DFT results

optB86b-vdW run on Al₄RhNi [I422] finished: formation energy = -0.56 eV per atom
r²SCAN run on BaCd₂O₃ [Immm] finished: formation energy = -1.69 eV per atom
r²SCAN run on ZnIn₂Te₂Se₂ [C2] finished: formation energy = -0.61 eV per atom
PET-OMAD-S (machine-learned potential) run on AlRhPdZn [F4̄3m] finished: formation energy = -0.78 eV per atom
HSE run on Zr₂Pd₃Ag [P4mm] (remark: doubtful: it includes the strain energy of another functional's geometry) finished: formation energy = -0.77 eV per atom
optB88-vdW run on Sr₃Ag₂Mg₂P₄ [P3̄m1] (remark: doubtful: it includes the strain energy of another functional's geometry) finished: formation energy = -0.95 eV per atom
GGA-PBEsol run on MgAgCu₂ [I4̄m2] finished: formation energy = -0.04 eV per atom
BLYP run on La3Hf2ScGa6 [Cmmm] (remark: doubtful: it includes the strain energy of another functional's geometry) finished: formation energy = -0.38 eV per atom
r²SCAN run on Sr₄ZnO₅ [I4/mmm] finished: formation energy = -2.58 eV per atom
HSE run on MnNi7 [Fm-3m] finished: formation energy = -0.13 eV per atom
GGA-PBEsol run on BeCd2STe2 [Cm] finished: formation energy = -0.46 eV per atom
r²SCAN run on ZnAlBO4 [I-4] finished: formation energy = -2.58 eV per atom
MACE-MPA-0 (machine-learned potential) run on LaScNi₂Al₄ [Amm2] finished: formation energy = -0.58 eV per atom
r²SCAN run on Sn₂ZnO₂Cl₂ [C2/m] (remark: doubtful: it includes the strain energy of another functional's geometry) finished: formation energy = -1.38 eV per atom
HSE run on SrCaPb2O6 [Pmc21] finished: formation energy = -1.71 eV per atom
r2SCAN+SOC run on ordered SrMo₂Si₀.₅Ge₁.₅C [I4mm] finished: formation energy = -0.31 eV per atom